DFT results

compound  system  theory  instantaneous E$_{k}$ of N in the surface-normal direction at 6.02 fs [eV]  instantaneous E$_{k}$ of N in the surface-normal direction at 12.94 fs [eV]  instantaneous E$_{k}$ of N in the surface-normal direction at 20.2 fs [eV]  instantaneous E$_{k}$ of N in the surface-normal direction at 32.44 fs [eV]  instantaneous E$_{k}$ of N in the surface-normal direction at 48.85 fs [eV]  instantaneous E$_{k}$ of N in the surface-normal direction at 71.31 fs [eV]
initially bare Cu(110), then modified (added N: 16.7 per nm²)  recoil ejection of N from the surface, kick along the outward normal to the N atom, which has 4 N-Cu bonds to the surface and lies 0.05 Å below the highest atom, 0.72 nm² cell at 0 K, one trajectory after a recoil of 6.146 eV  r2SCAN molecular dynamics  5.16  3.43  1.98  0.93  0.49  0.27